Calculated properties

Q: What does r²SCAN give for the iron cobalt germanide Fe5Co6Ge in Immm?
A: The formation energy is -0.21 eV per atom.